When substitutional bismuth on the zirconium site in tetragonal ZrO2 (#137) is calculated with DD-RSH-CAM, the distance between Bi and its nearest neighbor O in the +1 charge state is 2.03 angstrom, the displacement of Bi from the lattice site in charge state +1 is 0.00 angstrom, the distance between Bi and its nearest neighbor O in the -1 charge state is 2.29 angstrom and the displacement of Bi from the lattice site in charge state -1 is 0.00 angstrom.
We ran DD-RSH-CAM on substitutional bismuth on the zirconium site in orthorhombic HfZrO4 (#65) and found that its distance between Bi and its nearest neighbor O in the +1 charge state is 2.07 angstrom, its displacement of Bi from the lattice site in charge state +1 is 0.00 angstrom, its distance between Bi and its nearest neighbor O in the -1 charge state is 2.26 angstrom and its displacement of Bi from the lattice site in charge state -1 is 0.00 angstrom.